First-principles data

| Compound | Space group | System | Theory | Remark | Result |
|---|---|---|---|---|---|
| BGO (bismuth germanate) | - | Cl dopant on an O site (Cl_{O}), growth conditions giving the lowest defect formation energy | r2SCAN with HSE06 band edges | further charges may be stable | charge-state +1 formation energy (E_F at the VB maximum) -0.48 eV; charge-state 0 formation energy (E_F at the VB maximum) 3.21 eV; charge-state -1 formation energy (E_F at the VB maximum) 5.22 eV |
| orthorhombic La4SiO8 | Pnma | Nd dopant on a La site (Nd_{La}), 4c site (0.01, 0.25, 0.01), most favorable growth conditions for this defect | r2SCAN with HSE06 band edges | further charges may be stable | charge-state 0 formation energy (E_F at the VB maximum) 0.00 eV; charge-state -1 formation energy (E_F at the VB maximum) 5.07 eV; charge-state -2 formation energy (E_F at the VB maximum) 10.57 eV |
| triclinic Ag10Si3S11 | P-1 | S monovacancy (V_{S}), Wyckoff 2i, x = 0.28, y = 0.16, z = 0.61, growth conditions giving the defect its lowest formation energy | r2SCAN with HSE06 band edges | further charges may be stable | charge-state +2 formation energy (E_F at the VB maximum) 0.64 eV; charge-state +1 formation energy (E_F at the VB maximum) 1.54 eV; charge-state 0 formation energy (E_F at the VB maximum) 1.68 eV |
| ZnInPS | R3m | Er on In's site, in the growth that favours it most | r2SCAN with HSE06 band edges | - | charge-state 0 formation energy (E_F at the VB maximum) 1.54 eV |
| rhombohedral ZnAlPSe | R3m | P-on-Se antisite defect (P_{Se}), growth conditions giving the lowest defect formation energy | r2SCAN with HSE06 band edges | - | charge-state +1 formation energy (E_F at the VB maximum) 1.28 eV; charge-state 0 formation energy (E_F at the VB maximum) 1.21 eV; charge-state -1 formation energy (E_F at the VB maximum) 1.49 eV |
| monoclinic BaMg3TiN4 | Cm | Dy dopant on a Ba site (Dy_{Ba}), growth conditions giving the lowest defect formation energy | r2SCAN with HSE06 band edges | further charges may be stable | charge-state +1 formation energy (E_F at the VB maximum) -0.41 eV; charge-state -1 formation energy (E_F at the VB maximum) 5.90 eV |
| 2H-tungsten diselenide | - | S dopant on a Se site (S_{Se}), growth conditions giving the lowest defect formation energy | r2SCAN+rVV10 with HSE06 band edges | - | charge-state 0 formation energy (E_F at the VB maximum) 0.04 eV |
| Mg2Te2O7 | Cm | Cl on O's site, site 4b at 0.39 0.19 0.68, in equilibrium with the phases into which the crystal would decompose | r2SCAN with HSE06 band edges | - | charge-state +1 formation energy (E_F at the VB maximum) -0.11 eV; charge-state 0 formation energy (E_F at the VB maximum) 2.45 eV; charge-state -1 formation energy (E_F at the VB maximum) 4.65 eV |